vdW-DF3-opt2 run on diamond-cubic Ge (space group Fd-3m) finished: isotropic shear modulus = 46.4 GPa, isotropic Young's modulus = 111 GPa, isotropic Poisson's ratio = 0.201, elastic constant C11 = 107 GPa, elastic constant C12 = 39.5 GPa, elastic constant C13 = 39.5 GPa; vs experiment: shear modulus 52 GPa (300 K), Young's modulus 138 GPa, Poisson's ratio 0.278 (diamond cubic, 125 to 375 K), C11 128.53 GPa (single crystal, 293 K, high purity), C12 47.9 GPa (diamond, single crystal)
HSE06 run on NaCl-type LaS finished: isotropic shear modulus = 41.8 GPa, isotropic Young's modulus = 108 GPa, isotropic Poisson's ratio = 0.293, elastic constant C11 = 206 GPa, elastic constant C12 = 27.5 GPa, elastic constant C13 = 27.5 GPa
HSE06+D3 run on B1 LiCl finished: isotropic shear modulus = 28.3 GPa, isotropic Young's modulus = 68.4 GPa, isotropic Poisson's ratio = 0.211, elastic constant C11 = 73.6 GPa, elastic constant C12 = 22.4 GPa, elastic constant C13 = 22.4 GPa; vs experiment: shear modulus 19.3 GPa, Young's modulus 47.97 GPa (NaCl structure, polycrystal, 298 K, Voigt-Reuss-Hill average of single-crystal constants, from single-crystal elastic constants), Poisson's ratio 0.217 (rock salt, 300 K, Hill average of single-crystal constants, ultrasonic pulse), C11 49.4 GPa (rock-salt, single crystal, 298 K), C12 23.8 GPa
r2SCAN0 run on Mg7Si4O14(OH)2 (space group C2) finished: isotropic shear modulus = 102 GPa, isotropic Young's modulus = 250 GPa, isotropic Poisson's ratio = 0.230